Calculated properties

r²SCAN+rVV10 run on monoclinic Sn₂(PO₄)F in P2₁/c, No. 14 finished: volume per atom = 16 Å3/atom
HSE run on rhombohedral Ba₂(VO)₃(PF₆)F₁₂ in R32, No. 155 finished: net spin moment = 0.0 μB/atom
r²SCAN run on rhombohedral BeSiF₆ in R3̄, No. 148 finished: net spin moment = 0.0 μB/atom
r²SCAN+rVV10 run on cubic AcAs in Pm3̄m, No. 221 finished: crystallographic density D_x = 8.77 g/cm^3, energy relative to competing phases = 366 meV atom⁻¹, cohesive energy = 4.86 eV atom⁻¹, density of states at the Fermi energy = 0.17 per eV per atom
r²SCAN run on tetragonal Fe₃GaN₄ in I4̄2m, No. 121 finished: maximum local moment m_max = 3.27 Bohr magnetons, saturation magnetization = 0.00 T
r²SCAN run on Nb2O3 in C2/c finished: E_form = -2.4 eV atom⁻¹
r²SCAN run on tetragonal Cs₃PrN₂ in P4̄2₁m, No. 113 finished: crystallographic density D_x = 2.50 g/cm^3, energy relative to competing phases = 187 meV atom⁻¹, density of states at the Fermi energy = 0.71 per eV per atom
the RPA on formation and cohesion (on r²SCAN's orbitals) run on cubic BAs in F4̄3m, No. 216 finished: RPA energy of formation ΔE_f = -0.16 eV atom⁻¹, cohesive energy E_coh from ACFDT-RPA = 4.37 eV atom⁻¹
r²SCAN run on orthorhombic Au₂Al in Pnma, No. 62 finished: E_form = -0.3 eV atom⁻¹; vs experiment: Au2Al (γ): formation enthalpy = -104.7 kJ/mol
r²SCAN run on orthorhombic Sr₂MnOS₃ in Cmc2₁, No. 36 finished: net spin moment = 0.0 μB/atom
Boltzmann equation in PET-MAD, on a structure that the potential relaxed and DFT didn't run on tetragonal RbLi₅Ca₃B₂₁F₆ in P4/mmm, No. 123, temperature: 300 finished: average fractional linewidth Γ/ω at T = 300 K from the phonon BTE with an ML potential = 5.40 %, coherence (tunnelling) conductivity normalised to total κ_L at 300 K (BTE, MLIP force constants) = 16.00 %, four-phonon scattering fraction for heat-carrying phonons at 300 K (BTE, MLIP) = 9.0 %, κ-weighted median phonon MFP (MLIP, BTE, 300 K) = 11.7 nm
r²SCAN+rVV10 run on trigonal ScC₃Bi₄ in P3, No. 143 finished: E_form = -0.2 eV atom⁻¹
r²SCAN run on trigonal Sc₂Cr₃O₁₂ in P3̄, No. 147 finished: crystallographic density D_x = 4.24 g/cm^3, energy relative to competing phases = 473 meV atom⁻¹, cohesive energy = 5.01 eV atom⁻¹, density of states at the Fermi energy = 0.23 per eV per atom
r²SCAN run on (211)-oriented cubic FeIr₃ surface in I4̄3m, No. 217 finished: surface energy σ = 2.6 J m-2
GGA-PBEsol run on Ti4O in Cmce, (131) surface finished: surface energy σ = 2.3 J m-2
r²SCAN+rVV10 run on triclinic FeBSe₃ in P1̄, No. 2 finished: volume per atom = 25 Å3/atom
r²SCAN run on trigonal ZnMo₂O₅ in P3m1, No. 156 finished: energy relative to competing phases = 21 meV atom⁻¹, cohesive energy = 5.36 eV atom⁻¹
r²SCAN run on V33Cr3B16As6 in I4 finished: elastic shear modulus = 187.8 GPa, elastic modulus = 449 GPa
r²SCAN run on BaZnO in Cmcm finished: crystallographic density D_x = 6.29 g/cm^3, energy relative to competing phases = 40 meV atom⁻¹, cohesive energy = 3.94 eV atom⁻¹, density of states at the Fermi energy = 0.10 per eV per atom
r²SCAN+rVV10 run on trigonal ZnGa₂As₂ in P3m1, No. 156 finished: volume per atom = 22 Å3/atom
PBEsol+DMFT at 600 K with a fixed double counting run on tetragonal Ti₂Mn in I4/mmm, No. 139, double counting: fixed, bands: pbesol, kelvin: 600 finished: DMFT magnetic-ion character of the band-edge states (lesser of the two edge values, 0 if there is no gap or a broad band defines it) = 0.00 %, average long-lived magnetic moment of the Mn atoms from DMFT = 0.23 Bohr magnetons
r²SCAN+rVV10 run on monoclinic Zn₃Te₂Se in Cc, No. 9 finished: volume per atom = 26 Å3/atom
r²SCAN run on hexagonal Zn₃BN₃ in P6₃/mmc, No. 194 finished: calculated bandgap energy = 0.6 eV
HSE run on monoclinic Y₂Ti₂O₇ in C2/m, No. 12 finished: calculated bandgap energy = 5.7 eV